Simulation summary

crystal  space group  system  functional  remark  result
(111) surface of silicon with every outermost atom terminated by a single hydrogen atom  -  etch step (*Si)GeH2(OH) + HCl(g) → *SiH + GeH2Cl(OH)(g) (HCl breaking the last Ge-Si back bond), 1.15 nm² cell  rev-vdW-DF2//r2SCAN+rVV10  not checked against measurements  binding energy of the reactant to the surface (negative if bound) -0.42 eV; reaction energy from separated reactants to separated products -0.29 eV; reaction energy from separated reactants to adsorbed products -0.54 eV; desorption energy of the gas-phase product 0.25 eV
CuAl2  I4/mcm  free-standing 0.57 nm thick (110) film, 5 atomic layers, both faces Al-terminated and cut 1.35 Å above the next Al layer, with 4.9 F atoms/nm² adsorbed in an ordered layer on the top face, 300 K, current along [1-1-1]  r2SCAN meta-GGA  not checked against measurements  G_ball/W 4.65 G₀/nm; ballistic conductance per unit cross-sectional area 0.637 ×10¹⁵ S/m²; area-normalized ballistic conductance relative to bulk 0.667; conductivity ratio σ/σ_bulk assuming equal, constant relaxation times 0.412; fraction of the adsorbate-free film's ballistic conductance along the same lattice direction 0.601
aqueous Si-N bond scission in SiH(OH)₂-NHSiH₃ (a cluster representing silicon nitride) by HF in the presence of H₃O⁺  -  3 further explicit waters, etchant at 1 mol/L, its parts already together, associative path  ωB97M-V/C-PCM//B3LYP-D4  this method missed its lab check  free energy of the pre-reaction complex with respect to the isolated reactants at 25 °C 21.0 kJ/mol; ΔG_TS1 referenced to the separate reactants (Si–F bond making and H transfer, T = 25 °C) 17.7 kJ/mol; ΔG(INT) vs. separated reactants (adduct, 25 °C) -28.2 kJ/mol; ΔG‡(TS2) with respect to the separated reactants for Si–N bond scission at 25 °C -22.6 kJ/mol; Gibbs free energy of the product complex relative to the separated reactants at 25 °C -79.0 kJ/mol
pristine α-Al₂O₃(0001)  -  C atom (bonded to 3 H and S) of intact adsorbed MeSH, coverage 0.73 per nm²  HSE06 ΔSCF on r2SCAN+rVV10 geometries  its lab check passed, but had no case like this  carbon 1s ionisation energy referred to the adsorbate-free surface's vacuum level after calibration against a single measured line 291.40 eV
gas-phase dissociative ionization e⁻ + CF2=CH → CF2⁺ + CH + 2 e⁻  -  parent molecule: 2,2-difluorovinyl radical  CCSD(T)//ωB97X-D3(BJ)  not checked against measurements  0 K thermochemical threshold energy 16.19 eV
GaAs (gallium arsenide)  -  B-for-As substitution, in its lowest form at each charge  r2SCAN meta-GGA  -  triply degenerate eigenvalue of the elastic dipole tensor (q = -2, E_F = E_v, > 0 for dilatation of the crystal) -8.1 eV
reactant complex of the gas-phase abstraction Cu(iPr-amd) + Cl → Cu(CH3CH(CH2)NC(CH3)NCH(CH3)CH3) + HCl  -  doublet; iPr-amd: N,N'-diisopropylacetamidinate  PBE0-D3(BJ)//ωB97X-D3(BJ)  not checked against measurements  enthalpy relative to the separated reactants at 298 K -341.7 kJ/mol
the gas-phase reaction HN(CH3)2 + Si(NH2)(OSiH3)3 → NH3 + Si(OSiH3)3(N(CH3)2)  -  second reactant: a molecular model of an amino group on oxide; surface modeled: silicon oxynitride  PW6B95-D3(BJ)//ωB97X-D3(BJ)  not checked against measurements; part of the path wasn't followed, so the barrier may be higher  298 K activation enthalpy for the singlet channel measured from the separated-reactant asymptote 86.0 kJ/mol